DFT results

Compound  Space group  Case  Functional  Result
TiTaWAl  -  (110) film, about 12 Å thick  DFT (LDA)  N(E) within ~0.2 eV of E_F 0.795 states/eV per atom
Ba2AuP(11-20) surface  R-3m  9.3 Å thick layer  DFT-HSE06  average distance from each atom to its closest neighbor 3.126 Å; slab thickness between the outermost nuclei 6.774 Å; shortest interatomic distance 3.044 Å
Ca3ScCoO6  R-3c  Zn substituting for Co, 1 in 4  PBE0  calculated highest occupied to lowest unoccupied eigenvalue gap 2.459 eV; M_tot per cell 1 μ_B; largest on-site spin moment 1.025 μ_B
Ga4NP3  P3m1  -  DFT-r2SCAN  calculated E_g 0.00 eV